DFT results

compound & symmetry & theory & elastic-constant Debye temperature T_D [K] \\
\hline
PtPdGe2 & Pmn21 & r2SCAN & 304.0 \\
Nb2V2C3 & C2/m & PBEsol & 684.6 \\
SrAgCu & P-6m2 & PBEsol & 214.5 \\
CsRbAu2O2 & Immm & B3LYP & 131.5 \\